Calculated properties

Crystal & Symmetry & Case & Theory & Calculated energy band gap [eV] \\
\hline
HfVTiN3 & P3m1 & on the lattice of HfZrTiN3 & DFT-PBE & 0.00 \\